Calculated properties

With r2SCAN+rVV10, we obtain for tetragonal Hf₀.₅Zr₀.₅O₂:Ge (P42/nmc, Ge at 6.25% of cations) (clamped to the polar phase's (111) plane at +2% biaxial strain, in its own lowest orientation, one quasi-random Hf15Zr15Ge2O64 cell) (remark: the tetragonal cell is distorted, and is tetragonal only on average) a volume/cation of 33.82 Å3 and a mean of the two in-plane normal stresses (positive in tension) of 2.5 GPa.